m-HfO$_{2}$, complex formed by an O-site vacancy and a Ti-for-Hf substitution, charge -1, spin 1/2, on the O site with 3 Hf at a mean 2.08 Å, about C1 symmetry, nucleus: Ti with 6 O at 2.04 to 2.41 Å, part of the defect and with the most spin by r2SCAN on HSE06 geometries -> Voronoi spin population of the atom 1.034 electrons
combined attack of HF and H$_{3}$O⁺ on a Si(NH$_{2}$)$_{3}$-NHBH$_{2}$ cluster representing SiBN with Si–N bond rupture in aqueous medium, 3 further explicit waters, etchant at 1 mol/L, its parts already together, associative path by LC-ωPBE-D3(BJ)/SMD//B3LYP-D4 (remark: this method missed its lab check; probably overstates the barrier, as another protonated group would leave first; ωB97M-V's Si-N barriers are far below those from measured etch rates) -> Gibbs energy of activation at 25 °C taken as the largest increase from the reactants or any preceding minimum 117.8 kJ mol⁻¹, common logarithm of the transition-state theory (TST) rate per bond per second with 1 molar pre-associated etchant at 25 °C -7.8
amorphous SiO$_{2}$ with a surface OH concentration of 4.1 × 10¹⁴ cm⁻², etch step (*O)3Si(OH) + HCOOH(g) → (*O)2Si(OCHO)(OH) + *OH (HCOOH breaking the Si-O back bond), at the Si that starts bonded to O at 1.59, O at 1.62, O at 1.64 and O at 1.65 Å, whose 1.62 Å bond breaks, 1.45 nm² cell by rev-vdW-DF2//r2SCAN+rVV10 (remark: r2SCAN+rVV10 missed its lab check on barriers; one patch of a glass that a learned potential made; one site of one small amorphous model; the saddle may be that of another motion; the surface is metastable, as it has a lower form) -> activation energy E$_{a}$ with respect to the adsorbed reactant state 1.41 eV, transition-state energy relative to the separated reactants 0.54 eV, E$_{a}$ (reverse) 0.11 eV
reaction AlH(CH$_{3}$)$_{2}$Br* + ScBr$_{2}$* → AlH(CH$_{3}$)Br* + Sc(CH$_{3}$)Br$_{2}$* on the Al/Sc-terminated Al$_{3}$Sc(111) surface by r2SCAN+rVV10//rev-vdW-DF2 (remark: the same calculation in rev-vdW-DF2 missed its lab check; the saddle is only one stage's, and another may be higher; DFT didn't follow the whole path) -> E$_{a}$ relative to separately adsorbed reactants 0.71 eV
the aqueous conversion of [Pb(C2H3O2)(H2O)3]⁺ (roughly square pyramidal, singlet, ligand bound by 2 carboxyl O) to [Pb(C2H3O2)(H2O)4]⁺ (square pyramidal, singlet, ligand bound by 1 carboxyl O), balanced by liquid water; ligand, in any protonation state: acetate by LC-ωPBE-D3(BJ)/SMD//B3LYP-D4 with no outer waters (remark: not checked against measurements) -> ΔG⦵ at 25 °C 18.6 kJ mol⁻¹
OH/H-terminated Si(100)-(2×1) (one of each per dimer, all OH on the same side of the dimer row), MoO2Cl2 adsorbed on a full inhibitor layer of (dimethylamino)trimethylsilane (bound by SiMe3(NMe2) + H* → SiC3H9* + C2H7N; 3.4 per nm²), less one molecule per cell,, 1.18 nm² cell by transition-state theory on r2SCAN+rVV10 (remark: not checked against measurements; with estimated vibrations) -> molecular desorption activation energy from the local Arrhenius slope at 400 °C 0.80 eV, log10(A$_{des}$ / s⁻¹) for molecular desorption at 400 °C 18.1, log10 of the rate constant for non-dissociative desorption in s⁻¹ at 250 °C 10.3, log10 of the rate constant for non-dissociative desorption in s⁻¹ at 400 °C 12.0, log10 of the rate constant for non-dissociative desorption in s⁻¹ at 550 °C 13.1
N in place of one Si atom in the top plane of the Mo/Si-terminated tetragonal MoSi2(110) surface, N relaxes off the site by rev-vdW-DF2 (remark: this method missed its lab check on pure metals) -> reaction energy of N-for-Si substitution by NH$_{3}$ gas, with 3/2 H$_{2}$(g) and solid Si as by-products 1.50 eV, E$_{seg}$ (vs. equivalent site 4.5 Å deep, negative when this site is preferred) -2.32 eV
Cl$_{2}$ adsorbed on OH-terminated amorphous Al$_{2}$O$_{3}$ (7.2 OH nm⁻²), coverage 0.90 per nm², intact by HSE06-D3//r2SCAN+rVV10 (remark: not checked against measurements; one small patch, and a learned potential made the glass; the surface is metastable, as it has a lower form) -> adsorption energy, defined as E(adsorbate/surface) − E(surface) − E(free adsorbate) -0.57 eV